DFT results

Formula & Space group & System & Functional & Bulk modulus [GPa] \\
\hline
ZrSi5N8 & Pm & - & GFN1-xTB (tight binding) & 153 \\
NbMoCN & P3m1 & P3m1 site ordering, fraction of unlike pairs = 62% & SevenNet-l3i5 (machine-learned potential) & 299 \\
Sn2SiGeO8 & Immm & - & rigid-ion Morse (force field) & 253 \\
Ca6SiGeN2 & Fm-3m & - & PBEsol & 61 \\